First-principles data

We ran HSE06 on the Zn–Ga complex (Zn_Al–Ga_Al) in sapphire (Al₂O₃) (charge +1, spin 1, about C1 symmetry, nucleus: O with 3 Al at 1.89 to 1.96 Å and 1 Zn at 2.07 Å, 2.63 Å from the atom with the most spin) (remark: HSE06, which gave the structure, may spread the hole too far) and found that its ¹⁷O A-tensor eigenvalue of smallest magnitude is 6.34 MHz, its oxygen-17 hyperfine interaction tensor eigenvalue with the middle absolute value is 9.02 MHz, its oxygen-17 hyperfine interaction tensor eigenvalue farthest from zero is -63.5 MHz and its core-polarization contribution to the ¹⁷O isotropic hyperfine coupling constant is 20.9 MHz.

When an Ir-for-Hf substitution (Ir_Hf) in monoclinic HfO₂ (P2₁/c) (charge 0, spin 1/2, about C1 symmetry, nucleus: O with 1 Ir at 1.97 Å and 2 Hf at 2.07 to 2.09 Å, 1.97 Å from the atom with the most spin) is calculated with HSE06, the ¹⁷O A-tensor eigenvalue of smallest magnitude is 1.24 MHz, the oxygen-17 hyperfine interaction tensor eigenvalue with the middle absolute value is 4.37 MHz, the oxygen-17 hyperfine interaction tensor eigenvalue farthest from zero is -12.7 MHz and the core-polarization contribution to the ¹⁷O isotropic hyperfine coupling constant is 2.14 MHz.